Simulation summary

alpha-quartz SiO2, C_Si–F_i, net spin 0 μB at charge +1 and 1 μB at charge 0; HISS (remark: the same atoms are lower as another defect; a lower electronic state was found; it has rearranged away from the named sites; such values missed their lab check); vertical PL energy, conduction band electron captured by the defect at q = +1: 0.88 eV; vertical hole photoionization energy of the defect in charge state +1: 8.09 eV